Calculated properties

La2BiN (P4/nmm, no. 129) by r²SCAN => particle elongation (Gibbs–Wulff construction) 1, flatness of the equilibrium crystal shape 2.091, Wulff area ratio A_{hkl}/A_total for the dominant form 49 %, average surface energy γ_avg of the Wulff particle 0.53 J m⁻², formation energy ΔE_f for a 5 nm crystallite -1.360 eV atom⁻¹, equilibrium morphology sphericity 0.83
YCo5 (P6/mmm) by r²SCAN => particle elongation (Gibbs–Wulff construction) 1.183, flatness of the equilibrium crystal shape 1, Wulff area ratio A_{hkl}/A_total for the dominant form 21 %, average surface energy γ_avg of the Wulff particle 2.03 J m⁻², formation energy ΔE_f for a 5 nm crystallite 0.143 eV atom⁻¹, equilibrium morphology sphericity 0.98
Sc6SbS5 (C2/m, no. 12) by r²SCAN => particle elongation (Gibbs–Wulff construction) 1, flatness of the equilibrium crystal shape 1.006, Wulff area ratio A_{hkl}/A_total for the dominant form 67 %, average surface energy γ_avg of the Wulff particle 0.53 J m⁻², formation energy ΔE_f for a 5 nm crystallite -1.799 eV atom⁻¹, equilibrium morphology sphericity 0.81
TlAs (C2/m, no. 12) by r2SCAN+rVV10 => particle elongation (Gibbs–Wulff construction) 1.09, flatness of the equilibrium crystal shape 1.4, Wulff area ratio A_{hkl}/A_total for the dominant form 28 %, average surface energy γ_avg of the Wulff particle 0.353 J m⁻², formation energy ΔE_f for a 5 nm crystallite 0.077 eV atom⁻¹, equilibrium morphology sphericity 0.90
Na4NpSe5 (I4/m, no. 87) by r²SCAN => particle elongation (Gibbs–Wulff construction) 1.22, flatness of the equilibrium crystal shape 1, Wulff area ratio A_{hkl}/A_total for the dominant form 69 %, average surface energy γ_avg of the Wulff particle 0.27 J m⁻², formation energy ΔE_f for a 5 nm crystallite -1.194 eV atom⁻¹, equilibrium morphology sphericity 0.82
chalcopyrite cadmium germanium diphosphide (I-42d, no. 122) by r2SCAN+rVV10 => particle elongation (Gibbs–Wulff construction) 1, flatness of the equilibrium crystal shape 1.01, Wulff area ratio A_{hkl}/A_total for the dominant form 36 %, average surface energy γ_avg of the Wulff particle 0.90 J m⁻², formation energy ΔE_f for a 5 nm crystallite 0.000 eV atom⁻¹, equilibrium morphology sphericity 0.96
Zr6Ga2C (P2_1/c, no. 14) by r²SCAN => particle elongation (Gibbs–Wulff construction) 1.03, flatness of the equilibrium crystal shape 1.019, Wulff area ratio A_{hkl}/A_total for the dominant form 32 %, average surface energy γ_avg of the Wulff particle 1.71 J m⁻², formation energy ΔE_f for a 5 nm crystallite -0.245 eV atom⁻¹, equilibrium morphology sphericity 0.95
MnNi5 (Cmmm, no. 65) by r²SCAN => particle elongation (Gibbs–Wulff construction) 1.02, flatness of the equilibrium crystal shape 1.01, average surface energy γ_avg of the Wulff particle 2.28 J m⁻², formation energy ΔE_f for a 5 nm crystallite 0.072 eV atom⁻¹, equilibrium morphology sphericity 0.94
HgGaSbTe (R3m) by r2SCAN+rVV10 => particle elongation (Gibbs–Wulff construction) 1.11, flatness of the equilibrium crystal shape 1, Wulff area ratio A_{hkl}/A_total for the dominant form 53 %, average surface energy γ_avg of the Wulff particle 0.43 J m⁻², formation energy ΔE_f for a 5 nm crystallite -0.067 eV atom⁻¹, equilibrium morphology sphericity 0.90
Cu2GeSeS2 (Imm2, no. 44) by r2SCAN+rVV10 => particle elongation (Gibbs–Wulff construction) 1.09, flatness of the equilibrium crystal shape 1.003, Wulff area ratio A_{hkl}/A_total for the dominant form 25 %, average surface energy γ_avg of the Wulff particle 0.58 J m⁻², formation energy ΔE_f for a 5 nm crystallite -0.292 eV atom⁻¹, equilibrium morphology sphericity 0.94
Ba3CdNb2O9 (P-3m1) by r²SCAN => particle elongation (Gibbs–Wulff construction) 1, flatness of the equilibrium crystal shape 1.21, Wulff area ratio A_{hkl}/A_total for the dominant form 54 %, average surface energy γ_avg of the Wulff particle 0.931 J m⁻², formation energy ΔE_f for a 5 nm crystallite -2.858 eV atom⁻¹, equilibrium morphology sphericity 0.93
YAlC (Cmcm, no. 63) by r2SCAN+D4 => particle elongation (Gibbs–Wulff construction) 1.06, flatness of the equilibrium crystal shape 1.05, Wulff area ratio A_{hkl}/A_total for the dominant form 45 %, average surface energy γ_avg of the Wulff particle 1.54 J m⁻², formation energy ΔE_f for a 5 nm crystallite -0.309 eV atom⁻¹, equilibrium morphology sphericity 0.89
thorium dodecaboride (Fm-3m, no. 225) by r²SCAN => particle elongation (Gibbs–Wulff construction) 1, flatness of the equilibrium crystal shape 1, average surface energy γ_avg of the Wulff particle 2.72 J m⁻², formation energy ΔE_f for a 5 nm crystallite -0.083 eV atom⁻¹, equilibrium morphology sphericity 0.99
neodymium orthoniobate (C2/c, no. 15) by r²SCAN => particle elongation (Gibbs–Wulff construction) 1.1, flatness of the equilibrium crystal shape 1.37, Wulff area ratio A_{hkl}/A_total for the dominant form 25 %, average surface energy γ_avg of the Wulff particle 1.08 J m⁻², formation energy ΔE_f for a 5 nm crystallite -3.284 eV atom⁻¹, equilibrium morphology sphericity 0.924
Y5Zr3N8 (R-3m, no. 166) by r²SCAN => particle elongation (Gibbs–Wulff construction) 1.01, flatness of the equilibrium crystal shape 1, Wulff area ratio A_{hkl}/A_total for the dominant form 100 %, average surface energy γ_avg of the Wulff particle 1.316 J m⁻², formation energy ΔE_f for a 5 nm crystallite -1.806 eV atom⁻¹, equilibrium morphology sphericity 0.81
BaTm2Se4 (Pnma, no. 62) by r2SCAN+rVV10 => particle elongation (Gibbs–Wulff construction) 1.01, flatness of the equilibrium crystal shape 1.041, Wulff area ratio A_{hkl}/A_total for the dominant form 33 %, average surface energy γ_avg of the Wulff particle 0.80 J m⁻², formation energy ΔE_f for a 5 nm crystallite -2.137 eV atom⁻¹, equilibrium morphology sphericity 0.94
Gd2Os3B5 (C2, no. 5) by r²SCAN => particle elongation (Gibbs–Wulff construction) 1.06, flatness of the equilibrium crystal shape 1.11, Wulff area ratio A_{hkl}/A_total for the dominant form 22 %, average surface energy γ_avg of the Wulff particle 2.08 J m⁻², formation energy ΔE_f for a 5 nm crystallite -0.320 eV atom⁻¹, equilibrium morphology sphericity 0.95
Nb3AlC (Cmcm) by r²SCAN => particle elongation (Gibbs–Wulff construction) 1.01, flatness of the equilibrium crystal shape 1.13, Wulff area ratio A_{hkl}/A_total for the dominant form 34 %, average surface energy γ_avg of the Wulff particle 2.503 J m⁻², formation energy ΔE_f for a 5 nm crystallite -0.221 eV atom⁻¹, equilibrium morphology sphericity 0.93
Y3GaN2 (P63/mmc) by r²SCAN => particle elongation (Gibbs–Wulff construction) 1.52, flatness of the equilibrium crystal shape 1, Wulff area ratio A_{hkl}/A_total for the dominant form 54 %, average surface energy γ_avg of the Wulff particle 1.25 J m⁻², formation energy ΔE_f for a 5 nm crystallite -1.260 eV atom⁻¹, equilibrium morphology sphericity 0.92
CaCu2O2 (I4_1/amd, no. 141) by r²SCAN => particle elongation (Gibbs–Wulff construction) 1.24, flatness of the equilibrium crystal shape 1, Wulff area ratio A_{hkl}/A_total for the dominant form 54 %, average surface energy γ_avg of the Wulff particle 0.88 J m⁻², formation energy ΔE_f for a 5 nm crystallite -1.443 eV atom⁻¹, equilibrium morphology sphericity 0.90
Cd2TeS (I-42d, no. 122) by r2SCAN+rVV10 => particle elongation (Gibbs–Wulff construction) 1, flatness of the equilibrium crystal shape 1.01, Wulff area ratio A_{hkl}/A_total for the dominant form 64 %, average surface energy γ_avg of the Wulff particle 0.452 J m⁻², formation energy ΔE_f for a 5 nm crystallite -0.522 eV atom⁻¹, equilibrium morphology sphericity 0.91
Ta2Ga3Al3 (P-4m2, no. 115) by r²SCAN => particle elongation (Gibbs–Wulff construction) 1.02, flatness of the equilibrium crystal shape 1, average surface energy γ_avg of the Wulff particle 1.68 J m⁻², formation energy ΔE_f for a 5 nm crystallite -0.112 eV atom⁻¹, equilibrium morphology sphericity 0.94
ThIrH3 (P21/m) by r²SCAN => particle elongation (Gibbs–Wulff construction) 1.16, flatness of the equilibrium crystal shape 1.1, Wulff area ratio A_{hkl}/A_total for the dominant form 28 %, average surface energy γ_avg of the Wulff particle 0.965 J m⁻², formation energy ΔE_f for a 5 nm crystallite -0.518 eV atom⁻¹, equilibrium morphology sphericity 0.91
Cu3Te2Se (Imm2, no. 44) by r2SCAN+rVV10 (remark: with most of the surface rearranged) => particle elongation (Gibbs–Wulff construction) 1.09, flatness of the equilibrium crystal shape 1.02, Wulff area ratio A_{hkl}/A_total for the dominant form 38 %, average surface energy γ_avg of the Wulff particle 0.415 J m⁻², formation energy ΔE_f for a 5 nm crystallite -0.003 eV atom⁻¹, equilibrium morphology sphericity 0.93
Y5Ru2O12 (C2/m, no. 12) by r²SCAN => particle elongation (Gibbs–Wulff construction) 1.17, flatness of the equilibrium crystal shape 1.141, Wulff area ratio A_{hkl}/A_total for the dominant form 50 %, average surface energy γ_avg of the Wulff particle 1.25 J m⁻², formation energy ΔE_f for a 5 nm crystallite -2.873 eV atom⁻¹, equilibrium morphology sphericity 0.88
CrB-type YSi (Cmcm) by r²SCAN => particle elongation (Gibbs–Wulff construction) 1.13, flatness of the equilibrium crystal shape 1.05, Wulff area ratio A_{hkl}/A_total for the dominant form 63 %, average surface energy γ_avg of the Wulff particle 1.16 J m⁻², formation energy ΔE_f for a 5 nm crystallite -0.687 eV atom⁻¹, equilibrium morphology sphericity 0.89
Mn2Fe3Al4 (P-3m1, no. 164) by r²SCAN => particle elongation (Gibbs–Wulff construction) 1, flatness of the equilibrium crystal shape 1.04, Wulff area ratio A_{hkl}/A_total for the dominant form 38 %, average surface energy γ_avg of the Wulff particle 1.78 J m⁻², formation energy ΔE_f for a 5 nm crystallite -0.043 eV atom⁻¹, equilibrium morphology sphericity 0.95
Ta5N6 (P6_3/mcm, no. 193) by r²SCAN => particle elongation (Gibbs–Wulff construction) 1, flatness of the equilibrium crystal shape 1.021, average surface energy γ_avg of the Wulff particle 2.18 J m⁻², formation energy ΔE_f for a 5 nm crystallite -1.120 eV atom⁻¹, equilibrium morphology sphericity 0.95
AuTa2S4 (Imm2) by r²SCAN (remark: with most of the surface rearranged) => particle elongation (Gibbs–Wulff construction) 1.12, flatness of the equilibrium crystal shape 1.31, Wulff area ratio A_{hkl}/A_total for the dominant form 33 %, average surface energy γ_avg of the Wulff particle 0.76 J m⁻², formation energy ΔE_f for a 5 nm crystallite -0.876 eV atom⁻¹, equilibrium morphology sphericity 0.92
Co3Si (P6_3/mmc, no. 194) by r²SCAN => particle elongation (Gibbs–Wulff construction) 1.04, flatness of the equilibrium crystal shape 1, Wulff area ratio A_{hkl}/A_total for the dominant form 43 %, average surface energy γ_avg of the Wulff particle 1.846 J m⁻², formation energy ΔE_f for a 5 nm crystallite 0.015 eV atom⁻¹, equilibrium morphology sphericity 0.92
Mn2Co3Si (Cmmm) by r²SCAN => particle elongation (Gibbs–Wulff construction) 1.01, flatness of the equilibrium crystal shape 1.09, average surface energy γ_avg of the Wulff particle 2.339 J m⁻², formation energy ΔE_f for a 5 nm crystallite -0.127 eV atom⁻¹, equilibrium morphology sphericity 0.96
V2B (I4/mcm, no. 140) by r²SCAN => particle elongation (Gibbs–Wulff construction) 1, flatness of the equilibrium crystal shape 1.09, Wulff area ratio A_{hkl}/A_total for the dominant form 42.5 %, average surface energy γ_avg of the Wulff particle 3.49 J m⁻², formation energy ΔE_f for a 5 nm crystallite -0.329 eV atom⁻¹, equilibrium morphology sphericity 0.98